First-principles data

Formula, Space group, Case, Theory, Cell volume per atom [Å^3/atom]
Fe4HgSb12, Im-3, -, r²SCAN, 23.4
Li2Mn4Au3, Aem2, -, r²SCAN, 15.6
ordered Hf0.5Zr0.5N, P63/mmc, NM calculation, r²SCAN, 11.8
orthorhombic MgGeN2, Pna21, -, PBE, 12.1